First-principles data

revTPSS run on Sn3NbN (space group Pm-3m) finished: V/N = 19 Å³/atom
DFT-PBEsol run on Ag4Au4Al (space group Cm), +1% biaxial strain in the (001) plane finished: DOS within ~0.2 eV of E_F = 0.302 states/eV per atom, energy difference ΔE with respect to the unstrained lattice = 0.885 meV/atom, average in-plane normal stress (+ tensile, − compressive) = 0.805 GPa
DFT (LDA) run on D03-ordered Fe3Al finished: DOS within ~0.2 eV of E_F = 1.297 states/eV per atom, mean Fermi velocity ⟨v_F⟩ = 1.535 10⁵ m/s, spin polarization near E_F = 46.35 %, maximum spin magnetic moment on a single atom = 2.146 μB; vs experiment: ordered moment = 2.14 μB (for Fe, Fe I site)
DFT-r2SCAN run on C3Si7 (space group Cm), (001) biaxial strain, ε = +0.8% finished: length of lattice vector a = 11.52 angstrom, lattice parameter b = 3.326 angstrom, lattice parameter c = 8.320 angstrom, crystallographic density D_x = 2.810 g cm⁻³, nearest-neighbor distance averaged over all atoms = 1.998 angstrom, minimum first-shell distance around C = 1.883 angstrom